{"compound": "tetragonal CaLa2S4 (calcium lanthanum sulfide)", "space_group": "I-42d, No. 122", "method": "r2SCAN meta-GGA", "volume per atom [A^3/atom]": 24}
{"compound": "TlLuZr2S6", "space_group": "P63/mcm", "method": "HSE06 hybrid DFT", "calculated band gap [eV]": 1.9}
{"compound": "CsZn2(BO3)Cl2", "space_group": "R32", "method": "HSE06 hybrid DFT", "formation enthalpy [eV/atom]": -2.0}
{"compound": "orthorhombic KOH (potassium hydroxide)", "space_group": "Cmc2_1, No. 36", "method": "HSE06 hybrid DFT", "calculated band gap [eV]": 5.7}
{"compound": "orthorhombic RbLuMgSe3", "space_group": "Cmcm, No. 63", "method": "r²SCAN+rVV10", "formation enthalpy [eV/atom]": -1.8}
{"compound": "hexagonal LiScPb", "space_group": "P6_3/mmc, No. 194", "method": "r2SCAN meta-GGA", "bulk modulus B0 [GPa]": 57}
{"compound": "CsAgNiF6", "space_group": "F222", "method": "r²SCAN+U", "site magnetic moment (max.) [Bohr magnetons]": 1.04, "Js [T]": 0.00}
{"compound": "rhombohedral NiSn(OH)6", "space_group": "R3, No. 146", "method": "r²SCAN+U+rVV10", "site magnetic moment (max.) [Bohr magnetons]": 1.72, "Js [T]": 0.00, "magnetic energy difference ΔE = E_other − EFM (lowest-energy other order) [meV per magnetic atom]": -1}